Simulation summary

crystal & symmetry & system & theory & remark & result & experiment \\
\hline
VTiO$_{4}$ & C2/m & - & r2SCAN meta-GGA & - & maximum local spin moment 0.978 μ_B & - \\
Cd3MnS3Se & Amm2 & +1% biaxial strain in the (001) plane & DFT (PBEsol) & - & maximum local spin moment 4.260 μ_B; magnetocrystalline anisotropy energy E$_{MCA}$ (positive favors an easy axis) -0.002 meV/atom; magnetocrystalline anisotropy energy density (positive for an easy axis) -0.012 MJ/m³; orbital moment of the most magnetic element 0.003 μ_B; energy difference ΔE with respect to the unstrained lattice 0.670 meV/atom; average in-plane stress (tensile positive) 0.454 GPa & - \\
LaMnSbO6 & P312 & +1% biaxial strain in the (0001) plane & HSE06 hybrid DFT & - & maximum local spin moment 2.783 μ_B & - \\
MnSbS$_{2}$Br & C2/m & biaxially strained by -3% in the (001) plane & DFT (PBEsol) & - & maximum local spin moment 4.301 μ_B; energy difference ΔE with respect to the unstrained lattice 12.74 meV/atom; average in-plane stress (tensile positive) -3.144 GPa & - \\
CuSr$_{2}$F$_{6}$ & Cmce & - & PBEsol+U & - & maximum local spin moment 0.739 μ_B & - \\
CrInBF$_{6}$ & P1 & parallel magnetic moments & HSE06 hybrid DFT & - & maximum local spin moment 3.676 μ_B & - \\
Fe$_{3}$LaGe$_{2}$ & P6$_{3}$/mmc & FM ordering & DFT-LDA & doubtful: the result may owe much to the strain of another method's geometry & maximum local spin moment 2.455 μ_B & - \\
OsBaSbO$_{6}$ & P312 & - & HSE12s & - & maximum local spin moment 2.293 μ_B & - \\
MnRbCsF$_{5}$ & Pmmm & - & DFT (PBEsol) & - & maximum local spin moment 3.643 μ_B; magnetocrystalline anisotropy energy E$_{MCA}$ (positive favors an easy axis) -0.068 meV/atom; magnetocrystalline anisotropy energy density (positive for an easy axis) -0.549 MJ/m³; orbital moment of the most magnetic element -0.006 μ_B & - \\
Mn$_{2}$PbF$_{6}$ & P$\bar{3}$1m & - & PBEsol+U & - & maximum local spin moment 4.673 μ_B & - \\
Nb$_{4}$Mn$_{2}$Rb$_{2}$O$_{13}$ & C2/m & - & r2SCAN meta-GGA & - & maximum local spin moment 4.510 μ_B & - \\
BaNiO2 & P3121 & spins parallel & LDA+U & - & maximum local spin moment 1.554 μ_B & - \\
rubidium manganese trichloride & P4/mbm & ↑↑↓ spin order & N12 & - & maximum local spin moment 4.387 μ_B; energy relative to the ferromagnetically initialized state -47.88 meV per Mn atom & RbMnCl3 (phase not stated): ordered moment 3.9 μB (for Mn, 4.2 K, from (100)+(003)+(101) magnetic lines, neutron diffraction) \\
Cr4Zn2CP & P-3m1 & - & DFT-LDA & doubtful & maximum local spin moment 0.000 μ_B & - \\
VScNO & P4/mmm & cell parameters taken from LuVNO & DFT (PBEsol) & - & maximum local spin moment 2.098 μ_B & - \\
Ni$_{7}$Mo & Fm$\bar{3}$m & - & DFT (PBEsol) & doubtful & maximum local spin moment 0.553 μ_B & - \\